[DFT (PBEsol)] willemite-II Si3N4: relative energy vs. the Fd-3m polymorph = 5.77 meV per atom
[PW91] α-quartz GeO2 [P3221] (remark: doubtful: it includes the strain energy of another functional's geometry): relative energy vs. the Fd-3m polymorph = -141.5 meV per atom